Computed values

Crystal & Symmetry & Method & Remark & Energy of formation [eV per atom] \\
\hline
Co$_{5}$SbTe$_{2}$ & #139 & r2SCAN+rVV10 & - & 0.11 \\
CaAl$_{2}$La & #225 & PBEsol & - & -0.28 \\
In$_{4}$AlAs$_{3}$Sb$_{2}$ & #44 & PET-OMat-S (machine-learned potential) & - & -0.19 \\
AlInGaAsP$_{2}$ & #20 & SCAN & doubtful: it includes the strain energy of another functional's geometry & -0.46 \\
Nb$_{3}$MoAl$_{2}$C$_{2}$ & #156 & HSE06 & doubtful: it includes the strain energy of another functional's geometry & -0.55 \\
Ti$_{3}$Ir & #225 & LAK & doubtful: the cells may be in different spin or electronic states, so their differences needn't come from the stated change & -0.57 \\
AlCrH6 & No. 148 & r2SCAN & - & 0.03 \\
HfTa$_{2}$ & #189 & WC & doubtful: it includes the strain energy of another functional's geometry & 0.28 \\
BaCo$_{2}$Sn$_{2}$ & #139 & HSE06 & doubtful: the cell isn't fully relaxed & -0.22 \\
Ni$_{2}$CuAl$_{3}$ & #164 & r2SCAN & - & -0.55 \\
W2SnP & P4mm & SOGGA11 & - & -0.01 \\
MgLa$_{2}$SiO$_{6}$ & #12 & MS1 & - & -3.29 \\